* short-circuited Al(001)/KNbO$_3$(001)/Al(001) capacitor with a tetragonal P4mm film, 16 cation planes thick, ending in NbO2 below and KO above, fcc Al strained to fit the film, abrupt single-domain model, polarized toward the top interface, at the interface that the polarization points away from: r2SCAN+rVV10 (remark: not checked against measurements; an electrode reconstructed) areal density of O(film)–Al(electrode) contacts 12.7 per nm², minimum distance between O in the film and Al in the electrode 1.94 Å, average O(film)–Al(electrode) bond length 1.98 Å, areal density of Nb(film)–Al(electrode) contacts 25.4 per nm², minimum distance between Nb in the film and Al in the electrode 2.99 Å, average Nb(film)–Al(electrode) bond length 3.00 Å
* short-circuited Al(111)/Hf$_{0.5}$Zr$_{0.5}$O$_2$(001)/Al(111) capacitor with a polar Pca2_1 film, 8 cation planes thick, ordered alloy, fcc Al strained to fit the film, abrupt single-domain model, polarization counted from cubic fluorite, at the interface that the polarization points toward: r2SCAN+rVV10 (remark: not checked against measurements; the electrode is strained by up to 6.9%) areal density of O(film)–Al(electrode) contacts 7.6 per nm², minimum distance between O in the film and Al in the electrode 1.88 Å, average O(film)–Al(electrode) bond length 1.89 Å, areal density of Hf(film)–Al(electrode) contacts 15.1 per nm², minimum distance between Hf in the film and Al in the electrode 2.95 Å, average Hf(film)–Al(electrode) bond length 3.10 Å
* polar o-phase (Pca21) HfO$_2$(001) with CoAl(110) top and bottom contacts shorted together, 8 cation planes thick, CsCl-type CoAl strained to fit the film, abrupt single-domain model, polarization counted from cubic fluorite, at the interface that the polarization points toward: r2SCAN+rVV10 (remark: not checked against measurements; the electrode is strained by up to 7.3%; the film reconstructed here) areal density of O(film)–Al(electrode) contacts 2.5 per nm², minimum distance between O in the film and Al in the electrode 1.92 Å, average O(film)–Al(electrode) bond length 1.93 Å, areal density of O(film)–Co(electrode) contacts 5.1 per nm², minimum distance between O in the film and Co in the electrode 2.03 Å, average O(film)–Co(electrode) bond length 2.05 Å
* short-circuited Al(001)/PbTiO$_3$(001)/Al(001) capacitor with a tetragonal P4mm film, 17 cation planes thick, ending in TiO2, fcc Al strained to fit the film, abrupt single-domain model, at the interface that the polarization points toward: r2SCAN+rVV10 (remark: not checked against measurements) areal density of O(film)–Al(electrode) contacts 13.3 per nm², minimum distance between O in the film and Al in the electrode 2.06 Å, average O(film)–Al(electrode) bond length 2.06 Å, areal density of Ti(film)–Al(electrode) contacts 26.6 per nm², minimum distance between Ti in the film and Al in the electrode 2.77 Å, average Ti(film)–Al(electrode) bond length 2.77 Å